DFT results

rev-vdW-DF2//r²SCAN+rVV10 run on initially bare Al(111), after adsorbing 29.0 H per nm², removal of one surface atom as AlH3(g), 0.83 nm² cell (remark: not checked against measurements; a rebuilt layer, which a real surface needn't reach; an upper bound) finished: lowest-energy removal cost among the sites examined, any ligands taken off the surface = 1.97 eV